First-principles data

Zr2TiN3 [Immm, orthorhombic] / PBEsol / electronic DOS in a window of about ±0.2 eV centered on the Fermi energy 0.391 states/eV per atom / polycrystalline shear modulus in the Voigt-Reuss-Hill approximation 164.7 GPa / polycrystalline Young's modulus (Hill) 410.8 GPa / Drude ħω_p (rms average over x, y and z) 7.788 eV / direction-averaged resistivity scaling figure of merit (ρ0λ) 6.786 10⁻¹⁶ Ω m² / Poisson's ratio (Hill) 0.247
Cu2InAlO4 [P2/m, monoclinic] / DD-r2SCANH / calculated lowest direct bandgap 3.053 eV
CoMn3Ni4 [P4/mmm], +0.8% uniaxial strain along [110] / PBEsol (remark: not the ground state) / electronic DOS in a window of about ±0.2 eV centered on the Fermi energy 1.323 states/eV per atom / DOS spin polarization near EF 11.54 % / maximum atom-resolved spin moment 1.779 μB / strain-induced change in total energy 0.388 meV/atom / σ (uniaxial, tension positive) 1.434 GPa
CuCd2GaTe4 [I-42m, tetragonal] / LDA / ΔEf -0.3 eV/atom
In3AlAs4 [P3m1], -0.75% biaxial strain in the (0001) plane / PBEsol / lowest Γ-point phonon frequency excluding acoustic modes (imaginary reported as negative) 34.96 cm^-1
epsilon-tantalum nitride [P-62m, hexagonal] / r2SCAN / electronic DOS in a window of about ±0.2 eV centered on the Fermi energy 0.086 states/eV per atom / Drude ħω_p (rms average over x, y and z) 3.248 eV / in-plane Drude plasma frequency 3.260 eV / intraband plasma energy for polarisation parallel to the c axis 3.224 eV / direction-averaged resistivity scaling figure of merit (ρ0λ) 36.11 10⁻¹⁶ Ω m² / ab-plane ρ × λ 34.75 10⁻¹⁶ Ω m²
Mg2LaZn2 [I4/mmm, tetragonal] / r2SCAN / electronic DOS in a window of about ±0.2 eV centered on the Fermi energy 0.780 states/eV per atom
potassium chloride (KCl) [Cmcm, orthorhombic] / HSE06 / calculated Eg 6.0 eV [observed: KCl (rock salt, Fm-3m): band gap = 8.7 eV (mostly low-temperature values)]
BaSrCa2O2S2 [P3m1] / MVS / CBM effective mass 0.42 mₑ
MoZn8 [I4/mmm, tetragonal] / HSE06 / atomic volume 15 A^3/atom
Hf2CN4 [P-3m1, trigonal] / HSE06 / calculated lowest direct bandgap 3.822 eV
HfSb2 [I4/mmm] / HSE06 / calculated Eg 0.0 eV
TiIrRhPt [Pmmm] / PET-OMAD-S (machine-learned potential) (remark: without LO-TO splitting) / top zone-centre optical mode 216 cm^-1
MgCd3 [Pm-3m] / r2SCAN / ρ 7.124 g/cm^3 / average distance from each atom to its closest neighbor 3.100 Å / unit cell dimension a 4.384 Å / mean distance between the cadmium site and the 12 closest atoms 3.100 Å
AsSCl [P3m1, trigonal] / RPA@r2SCAN (remark: doubtful: it includes the strain energy of another functional's geometry) / ΔEf -0.4 eV/atom
wurtzite CdTe [P63mc] / r2SCAN (remark: doubtful) / low-frequency dielectric constant 10 [observed: CdTe (zincblende, F-43m): static permittivity = 10.2 (300 K)]